Computed values

[PBEsol] (100)-oriented O₈U₃ surface (Cmmm), 3.5 Å thick layer (remark: doubtful): electron work function = 4.51 eV
[r2SCAN+D3(BJ)] ordered Rb₁.₅K₀.₅ZnGe (Pm), neutral Ge vacancy (site 2 of 2), periodic cell with 32 atoms (remark: doubtful: the moment doesn't fit the electron count, so bands are partly filled on this k-mesh): calculated energy of the lowest unoccupied state relative to the highest occupied state = 0.000 eV
[r2SCAN] (100)-oriented AgAl surface (P4/nmm), 8.6 Å thick layer: specific surface energy = 1.07 J/m^2
[r2SCAN] A15 AlNb₃ (Pm-3n), substitutional Ag on the Nb site, on 1 of 24 sublattice sites: substitutional energy = 0.35 eV
[MACE-MPA-0 (machine-learned potential)] Sn2TiO4 (P42/mbc), Tl substituting for Sn, 1 in 8: substitutional energy = 0.76 eV
[PBEsol] (10-10)-oriented Co₅Fe₆Ni surface (P-3m1), 3.4 Å thick layer (remark: doubtful: the result may have an error that comes from the set-up or the analysis): maximum atom-resolved spin moment = 2.894 μB
[HSE06] (001)-oriented InPd₂ surface (Pnma), 12.4 Å thick layer (remark: doubtful: it includes the strain energy of another functional's geometry): specific surface energy = 1.25 J/m^2
[PBEsol] (100)-oriented Ge₂Pd₂U surface (I4/mmm), 8.2 Å thick layer (remark: not the ground state): net spin moment = 0.56 μB/atom
[HSE06] (110)-oriented Ba₅Ca surface (P4/mmm), 10.3 Å thick layer (remark: doubtful: it includes the strain energy of another functional's geometry): specific surface energy = 0.33 J/m^2
[LDA] Fe2Ni5 (C2/c), (001) surface, 12.7 Å film: net spin moment = 1.24 μB/atom
[MACE-MPA-0 (machine-learned potential)] Al₆CuNi₂Rh₃ (C2/m): mean atomic volume = 13.0 Å³/atom
[HSE12s] (10-10)-oriented La₂Sr surface (P-3m1), 13.1 Å thick layer: calculated band-gap energy = 0.00 eV
[PBEsol] CoIr₂ (C2/m): density of states N(E) averaged over approximately EF ± 0.4 eV = 1.216 states/eV per atom, spin polarization around the Fermi energy = -3.44 %, maximum atom-resolved spin moment = 1.414 μB
[HSE06] HfMoSi (P31m), substitutional W on the Mo site, on 1 of 9 sublattice sites: density of states N(E) averaged over approximately EF ± 0.4 eV = 0.653 states/eV per atom
[HSE06] SnS2 (R-3m), Lu substituting for Sn (site 1 of 2), 1 in 12: calculated width of the largest electronic gap close to EF = 1.815 eV, calculated energy of the lowest unoccupied state relative to the highest occupied state = 0.000 eV, net spin magnetization integrated over the cell = 1 μB, maximum atom-resolved spin moment = 0.124 μB [lab value: undoped SnS2 (P-3m1): band gap 2.2 eV (298 K, direct)]
[PET-OMAD-S (machine-learned potential)] AsPRh (P2₁/c) (remark: without LO-TO splitting): maximum zone-center phonon frequency (no LO-TO splitting) = 464 cm⁻¹